Computed values

formula & space group & system & method & remark & result \\
\hline
reaction HI* → H* + I* on Ru(0001) precovered with 0.6 cymene per nm² & - & 1.59 nm² cell, cymene: p-cymene & harmonic transition-state theory on RPBE//rev-vdW-DF2 & the path may rise further; only an estimate, as no saddle converged & log10 of the reverse rate constant in s⁻¹ at 300 °C, per site at unit coverages -6.3 \\
Si(110) surface with each topmost Si atom bonded to one F atom & - & etch step F2(g) → F (on a further Si) + F (on the site's neighbour Si), with the surface's Si-Si parted (the first reaction of F2 near the Si-Si chain bond of (*Si)(*SiF)2SiF), 1.25 nm² cell & r²SCAN+rVV10 & this method missed its lab check on barriers; a lower path may exist; another bond may react more easily & activation barrier relative to the adsorbed reactants 0.15 eV; saddle-point energy relative to the separated-reactant asymptote -0.01 eV; reverse activation barrier 7.05 eV; largest energy rise from any state to a later one on the reaction profile (overall barrier) 0.15 eV \\
initially bare tetragonal SrTiO3(001), SrO-ended, after adsorbing 7.4 HF per nm² & - & 1.21 nm² cell & r²SCAN+rVV10 & a rebuilt layer, which a real surface needn't reach & back bonds broken per computational cell 13 \\
gaseous WCl2Br3 & - & name: tribromodichlorotungsten & G0W0@ωB97X-D3(BJ)//ωB97X-D3(BJ) & not checked against measurements & negative of the energy of occupied level 19 relative to vacuum, counted from the highest, degenerate levels grouped 24.7 eV; negative of the energy of occupied level 20 relative to vacuum, counted from the highest, degenerate levels grouped 26.0 eV \\
hydroxylated monoclinic HfO2(-111) surface (2.3 terminal OH/nm², 2.3 bridging OH/nm²) & - & O atom (in C6H14O2Ti; bonded to C and Ti) of the adsorbed product of the step O-H* + O-Ti(OiPr)3* → (O)2Ti(OiPr)2* + iPrOH (earlier: Ti(OiPr)4 binds at O-H and loses OiPr as iPrOH), coverage 0.76 per nm² & r²SCAN ΔSCF on r²SCAN+rVV10 geometries & not checked against measurements; the product may have lower forms & core-level O 1s binding-energy shift relative to O bonded to C and Ti in gaseous Ti(OiPr)4 -0.10 eV; initial-state part of the O 1s shift (relative to O bonded to C and Ti in gaseous Ti(OiPr)4) 0.89 eV; final-state (screening) part of the O 1s shift (relative to O bonded to C and Ti in gaseous Ti(OiPr)4) -0.99 eV \\
hydroxylated monoclinic ZrO2(-111), with 4.5 bridging OH per nm² & - & Cl atom (bonded to Zr of the surface; accepting 2 H bonds from O) of reacted SOCl2 (split into OS (on O and Zr), HCl (with H from the slab, on Zr) and Cl (on Zr)), coverage 0.75 per nm² & r²SCAN ΔSCF on r²SCAN+rVV10 geometries & its lab check passed, but had no case like this; other products may be lower & Cl 2p3/2 binding energy (referenced to the vacuum level of the adsorbate-free surface, calibrated to one measured line) 202.17 eV \\
amorphous Ga-Zn-O with Ga:Zn = 1:2 & - & Ga atom (bonded to 4 O; 3.92 Å from the defect) at an O vacancy holding one H (charge -1; as H on metal; the missing O was bonded to 4 Zn; nearest metals Zn at 1.8 Å, Zn at 1.8 Å, Zn at 2.0 Å, Zn at 2.2 Å and Ga at 3.1 Å) & r²SCAN & such values missed their lab check; a learned potential made the glass; it may ionize in a larger cell; metals trap two of the electrons, and in HSE06 such forms are almost never as stable as charge +1 & ⁷¹Ga quadrupolar coupling constant C_Q 13.7 MHz; asymmetry parameter η of the electric field gradient tensor 0.70 \\
Ni & Fm-3m, No. 225 & open [11-2] step on the (111) surface, unreconstructed, one layer high & LDA on rescaled PBEsol geometries & not checked against measurements; fitted to a few narrow terraces & step-step repulsion strength A (energy per length A/w² at step spacing w) 161 meV Å \\
magnesium-doped Hf0.5Zr0.5O2 in the polar Pca2_1 phase, Mg on 3.12% of cation sites with compensating V_O on 1.56% of O sites & - & clamped to the polar phase's (001) plane at +3% biaxial strain, in its own lowest orientation, one quasi-random Zr16Hf15MgO63 cell & LDA & not checked against measurements & total energy difference with respect to the Pca2_1 ferroelectric film -22.8 meV per formula unit \\
initially bare Al(111), then modified (added F: 14.5 per nm²) & - & recoil ejection of AlF from the surface, kick along the outward normal to the group AlF as a whole, which has 1 Al-Al and 4 Al-F bonds to the surface and whose Al lies 1.46 Å below the highest atom, 0.83 nm² cell at 0 K, one trajectory after a recoil of 8.315 eV, the departing fragment being the kicked atoms with any ligands that hung on them, less any that have broken away & r²SCAN molecular dynamics & - & total on-site magnetic moment of the departing fragment's atoms at 134.68 fs 0.29 μB; total on-site magnetic moment of the departing fragment's atoms at 170.64 fs 0.27 μB; total on-site magnetic moment of the departing fragment's atoms at 222.94 fs 0.28 μB \\
Al1 N1 & F-43m, No. 216 & Sb substituting for N at an intrinsic stacking fault (ISF) on (111), charge 0, relative to its site in the bulk & PBEsol on rescaled r²SCAN geometries (VASP) & not checked against measurements & relative energy of the site in a hexagonally stacked layer 0.3 Å from the fault centre towards the anion-terminated face 0.321 eV; site energy ΔE in a hexagonal (h) stacking environment, 2.2 Å from the centre of the planar defect towards the cation-terminated face 0.093 eV; site energy at 4.7 Å from the fault center toward the cation face (cubic stacking) -0.137 eV \\
the aqueous cleavage of the Si-O bond of Si(OH)2F-OSi(OH)3 (a cluster model of SiO2) by F⁻ & - & 4 further explicit waters, etchant at 1 mol/L, associative path & B3LYP-D4/C-PCM & this method missed its lab check & Gibbs free energy increase at 25 °C between the two points that define the ωB97M-V barrier 56.1 kJ/mol \\